Calculated properties

Cu$_2$CaO$_4$ [No. 88], temperature: 300, carriers: holes, doping: 19 by r2SCAN+U => ratio of the best axis's peak power factor with holes at 300 K by AMSET to the worst axis's at that doping 1.7, peak figure of merit with holes at 300 K for an assumed lattice 0.22, holes' deformation potential 0.9 eV, electronic permittivity, as AMSET was given it 7.9, static permittivity, as AMSET was given it 11.4
(10$\bar{1}$4)-oriented ordered PbTe$_{0.5}$Se$_{0.5}$ surface [No. 166] by r²SCAN => ionization energy 4.71 eV
GaCdGd [No. 189] by r²SCAN (remark: the magnetic order is undecided) => net magnetic moment 0.00 μB/atom
MgAg$_2$GeO$_4$ [No. 7] by HSE06 => calculated band gap 2.14 eV